Crystal & Space group & Method & Calculated energy gap [eV] \\
\hline
perovskite ferrous titanate & - & HSE & 2.00 \\
Y2SbAs & R-3m & HSE & 0.00 \\